DFT results

monoclinic ZrO2 [P21/c], Cl on O's site next to Mg on Zr's site, charge -2, spin 1/2, on the O site with 3 Zr at a mean 2.09 Å, about C1 symmetry, nucleus: Zr with 7 O at 2.03 to 2.28 Å, 3.98 Å from the atom with the most spin | HSE06 (remark: not checked against measurements) | ⁹¹Zr quadrupole coupling constant CQ -27.7 MHz | quadrupole asymmetry parameter 0.34
ordered Hf0.5Zr0.5O2 [Pc, #7], nitrogen–strontium defect pair (NO–SrHf), polar orthorhombic phase, Hf and Zr in alternate (001) planes, charge 0, spin 1/2, on the O site with 2 Hf and 1 Zr at a mean 2.11 Å, about C1 symmetry, nucleus: Zr with 6 O at 1.99 to 2.26 Å and 1 N at 2.19 Å, 2.19 Å from the atom with the most spin | r2SCAN on HSE06 geometries | ⁹¹Zr quadrupole coupling constant CQ -35.4 MHz | ∫(ρ↑ − ρ↓) dV over the atom's Voronoi cell -0.011 electrons